First-principles data

[r²SCAN+rVV10] Nb3Te5 (space group P1, no. 1): mean Bader charge on niobium atoms = 1.14 e, mean Bader charge on tellurium atoms = -0.68 e
[DFT (r2SCAN)] LiTlO2 (space group I41/amd): density-of-states mass of conduction electrons = 0.33 mₑ, N_c at room temperature = 4.8e+18 cm⁻³, gap to the next-higher conduction band = 2.13 eV, m_h = 0.85 mₑ, hole density-of-states effective mass = 4.2 mₑ, effective density of states in the valence band at room temperature = 2.2e+20 cm⁻³
[r²SCAN+U] EuNpO4 (space group R-3m, no. 166): magnetic moment on the europium atom = 6.02 μB, magnetic moment on the neptunium atom = 1.83 μB
[DFT (r2SCAN)] Sr3NiAu (space group C2/m, no. 12): N(E_F) = 0.78 per eV per atom
[r²SCAN+U] SrIn2CrF8 (space group P-1, no. 2): electric field gradient (EFG) V_zz at strontium nuclei = -5.73 ×10²¹ V/m², electric field gradient asymmetry η at the strontium nucleus = 0.66, magnitude of the Sr quadrupole coupling constant = 42.3 MHz, highest zero-field quadrupole resonance frequency of the Sr nuclei = 6.79 MHz, electric field gradient (EFG) V_zz at indium nuclei = -13.3 ×10²¹ V/m², electric field gradient asymmetry η at the indium nucleus = 0.36
[DFT (r2SCAN)] Hf4C2Sb (space group Cmcm, no. 63): wavelength of the reflectance dip = 490 nm, minimum reflectance of the dip = 38 %
[DFT (r2SCAN)] Ni15Cu4Ga (space group P4/mmm): n(Ni 3d) per atom summed over filled states = 8.9, occupied Ni 3d band centre relative to E_F = -1.95 eV, n(Cu 3d) per atom summed over filled states = 9.7, occupied Cu 3d band centre relative to E_F = -3.10 eV, n(Ga 4s) per atom summed over filled states = 1.3, occupied Ga 4s band centre relative to E_F = -7.75 eV
[DFT (r2SCAN)] SrCa3Zn (space group Cm, no. 8): μ_0M_s = 0.007 T, spin polarization at E_F = -23 %
[r²SCAN+U] LiNi2P3O10 (space group P21/m): magnitude of the Ni quadrupole coupling constant = 4.29 MHz, highest zero-field quadrupole resonance frequency of the Ni nuclei = 2.44 MHz
[r²SCAN+rVV10] Rb2Tl2CdBr6 (space group C2/m, no. 12): shortest Cd–Br distance = 2.80 angstrom, shortest Tl–Br distance = 3.22 angstrom, shortest Rb–Br distance = 3.36 angstrom
[DFT (r2SCAN)] ErCuGe (space group P6_3mc, no. 186): resistivity × MFP, worst axis = 134 ×10⁻¹⁶ Ω m²
[r²SCAN+U shifted to the HSE06 gap] KCr(SO4)2 (chromium potassium sulfate) (space group P-3, no. 147): refractive index at 589 nm (E ⊥ c) = 1.67, refractive index at 589 nm for light polarized along c = 1.68